Computed values

| Compound | Symmetry | Method | Shear modulus [GPa] | Young's modulus [GPa] |
|---|---|---|---|---|
| tetragonal FeLaO4Sr | I4mm | r2SCAN+U | 77 | 198 |
| TiSb2 | I4/mcm | r²SCAN | 55 | 139 |